DFT results

With GGA-PBEsol, we obtain for HfNi6Ge6 (P6/mmm) an elastic constant C33 of 383.5 GPa, an elastic constant C44 of 65.41 GPa, a VRH Poisson's ratio of 0.316, a polycrystalline longitudinal sound velocity of 5.321 km/s, a transverse wave speed cT in a polycrystalline solid of 2.759 km/s and a θD from elastic constants of 390.4 K.